Calculated properties

Crystal & Space group & Theory & ΔH_mix from the Im3̄m end members Mo and W [meV/atom] \\
\hline
WMo₃ & Fm3̄m & EAM (force field) & 1.707 \\